Computed values

Formula, Space group, Method, Calculated band gap E_g [eV]
Mo2Tl6O9, "Fm-3m, #225", HSE, 2.41
AgAc3S2, "Cmcm, #63", r²SCAN+rVV10, 0.00
Ag5In5Sn2S12O48, "P2/m, #10", HSE, 3.68
Y3Rb3Se4S2, "Cmcm, #63", HSE, 2.99
LaGe30MoTe32, "R3m, #160", HSE, 0.00
ordered WSe1.5S0.5, "Cmce, #64", r²SCAN, 1.29
AlHg2LiO4, "P2/c, #13", r²SCAN, 2.24
AlGaMgAgLiS5, "P21, #4", HSE, 3.62